Simulation summary

* BN (F-43m), Be on B's site next to O on N's site, charge 0, atom: Be with 3 N at 1.63 Å and 1 O at 1.70 Å, part of the defect: r2SCAN ΔSCF (remark: such values missed their lab check, which had only other elements) Be 1s BE shift referenced to the beryllium-on-boron defect with charge -1 1.57 eV